compound & symmetry & case & measured & method & remark & result \\
\hline
Pt2Si & I4/mmm & (100) surface, 4.0 Å film & Pt2Si (I4/mmm): work function 5.6 eV & DFT-PBE & - & work function 5.32 eV \\
WSiC2 & R3m & P substituting for C (3-fold site), 12.5% P & - & DFT (LDA) & - & density of states within about 0.4 eV of the Fermi level 0.454 states/eV per atom \\
ordered Ga$_{0.5}$Al$_{1.5}$O$_3$ & R$\bar{3}$ & - & - & DFT-r2SCAN & - & lattice constant a 4.871 Å; lattice constant c 13.51 Å; density 4.425 g/cm³; mean distance to the nearest neighbour 1.858 Å; shortest distance between two atoms 1.834 Å \\
Ge$_4$H & - & atomically thin sheet & - & DFT (LDA) & - & electron affinity 4.28 eV \\
rock-salt ZrC & Fm-3m & (001) surface, 9.3 Å film & ZrC (Fm-3m): mean surface energy 0.9 J/m² & MACE-MPA-0 (machine-learned potential) & - & surface energy 2.09 J/m2 \\
HfNbS4 & P-3m1 & Ta substituting for Nb, 1 in 4 & - & PBE+D3(BJ) & - & lattice constant a 3.470 Å; lattice constant c 11.48 Å; mean distance from the doped site to its 6 nearest neighbours 2.484 Å; change in volume per atom 0.195 % \\
wurtzite aluminium arsenide (10$\bar{1}$0) surface & P6$_3$mc & 3.4 Å thick film & AlAs (zincblende, F-43m): electron affinity 3.5 eV (298 K) & DFT (LDA) & - & electron affinity 3.40 eV \\
WC-type niobium(III) nitride & P$\bar{6}$m2 & Ta-on-Nb substitution, 5.56% Ta substitution & - & DFT-PBE & - & lattice constant a 2.959 Å; lattice constant c 2.882 Å; mean distance from the doped site to its 6 nearest neighbours 2.225 Å; change in volume per atom 0.011 % \\
titanium monosilicide (010) surface & Cmmm & 4.1 Å thick film & - & DFT-PBE & - & density of states within about 0.2 eV of the Fermi level 0.506 states/eV per atom \\
MnCoAl$_2$ (110) surface & P4/mmm & 5.9 Å thick film & - & SevenNet-l3i5 (machine-learned potential) & - & surface energy 1.65 J/m2 \\
B2 RuTi & Pm-3m & (110) surface, 4.4 Å film & - & SevenNet-0 (machine-learned potential) & - & surface energy 1.28 J/m2 \\
ordered ZnSe$_{0.5}$Te$_{0.5}$ & P3m1 & - & ZnSe0.5Te0.5 (alloy, F-43m): band gap 2.12 eV & DFT-PBEsol & - & calculated widest gap near the Fermi level 0.472 eV; calculated gap between filled and empty levels 0.472 eV \\
Ca2NI & R-3m & (11-20) surface, 7.5 Å film & - & DFT-PBEsol & - & mean distance to the nearest neighbour 2.506 Å; distance between the film's outermost nuclei 6.761 Å; shortest distance between two atoms 2.223 Å \\
RbNaHI (110) surface & P4mm & 12.3 Å thick film & - & rSCAN & - & ionization energy 4.91 eV \\
zinc indium telluride & I$\bar{4}$ & - & - & DFT-PBE & doubtful & mean electronic relative permittivity 10.15; long-wavelength refractive index (mean over directions) 3.185 \\
alpha-chromium sesquioxide & - & neutral H interstitial defect, 40-site supercell & undoped Cr2O3 (R-3c): band gap 3.3 eV (crystalline) & DFT-PBEsol & - & calculated widest gap near the Fermi level 0.894 eV; calculated gap between filled and empty levels 0.264 eV \\